rhombohedral intermetallic Hf2V3Co (R-3m) by r2SCAN (remark: 64% if the elements aren't told apart) → percentage area of the main crystallographic form in the equilibrium habit 31.8 %
tetragonal intermetallic Fe8Ni (I4/mmm) by r2SCAN (remark: 44% if the elements aren't told apart) → percentage area of the main crystallographic form in the equilibrium habit 26 %
monoclinic Sc5AsS4 (C2/m) by r²SCAN+rVV10 (remark: 100% if the elements aren't told apart) → percentage area of the main crystallographic form in the equilibrium habit 67 %
monoclinic zirconium niobium aluminum carbide (ZrNb3Al2C2) (Cm) by r2SCAN (remark: 28% if the elements aren't told apart) → percentage area of the main crystallographic form in the equilibrium habit 21 %